DFT results

| formula | symmetry | system | functional | remark | initial-state P 2p binding-energy shift from the perfect crystal (one atom 0.8 Å from the defect's centre) [eV] | initial-state In 3d binding-energy shift from the perfect crystal (mean over 3 atoms 2.7 Å from the defect's centre) [eV] | initial-state P 2p binding-energy shift from the perfect crystal (mean over 5 atoms 4.2 Å from the defect's centre) [eV] | initial-state P 2p binding-energy shift from the perfect crystal (mean over 3 atoms 4.3 Å from the defect's centre) [eV] | initial-state In 3d binding-energy shift from the perfect crystal (mean over 4 atoms 4.9 Å from the defect's centre) [eV] | initial-state In 3d binding-energy shift from the perfect crystal (mean over 3 atoms 6.5 Å from the defect's centre) [eV] |
|---|---|---|---|---|---|---|---|---|---|---|
| cubic InP | F-43m | substitutional tin on the indium site next to a hydrogen interstitial defect, charge 0 | DFT-r2SCAN | such values missed their lab check, which had only other elements; one k-point can split like atoms by about 0.3 eV | 0.05 | -0.04 | 0.05 | -0.06 | 0.03 | -0.09 |